First-principles data

| compound | space group | system | functional | remark | result |
|---|---|---|---|---|---|
| RuGe | Pnma | - | rMS-RPBEl | doubtful: it includes the strain energy of another functional's geometry | formation energy from the elements -0.28 eV atom⁻¹ |
| In3Au2P5 | P4/mmm, tetragonal | - | DFT-PBEsol | doubtful | 589 nm refractive index 2.583; extinction coefficient at 193 nm 2.237 |
| KUF6 | R-3, rhombohedral | - | SevenNet-0 (machine-learned potential) | - | G_H 3.25 GPa; Hill-averaged Young's modulus 9.06 GPa; elastic constant C11 24.64 GPa; elastic constant C12 15.07 GPa; elastic constant C13 6.38 GPa; elastic constant C33 25.01 GPa |
| C7H5As | Pc, monoclinic | - | DFT-r2SCAN | - | computed bandgap 2.47 eV |
| VSnS3Se | Ima2, orthorhombic | (001) biaxial strain, ε_∥ = +2%, ε_⊥ = 0 | DFT-r2SCAN | - | density of states within about 0.4 eV of the Fermi energy 0.465 states/eV per atom; spin polarisation of the electronic states near the Fermi level 64.28 %; largest on-site spin moment 1.253 μB; strain energy per atom 5.104 meV atom⁻¹; direction-averaged in-plane stress σ_ip (positive for tension) 1.752 GPa |
| tetrafluorosilane | C2/c, monoclinic | under biaxial strain of +1% in the (001) plane | DD-r2SCANH | - | computed bandgap 15.48 eV |
| Ba2CaCu2Tl2O8 | I4/mmm, tetragonal | - | DFT-r2SCAN | - | density of states within about 0.4 eV of the Fermi energy 0.139 states/eV per atom |
| Ta2W2Co | I4/mmm, tetragonal | at the lattice parameters of Ta2W2Ru | PET-OMat-S (machine-learned potential) | - | G_H 69.62 GPa; Hill-averaged Young's modulus 187.0 GPa; elastic constant C11 309.5 GPa; elastic constant C12 163.2 GPa; elastic constant C13 150.3 GPa; elastic constant C33 250.3 GPa |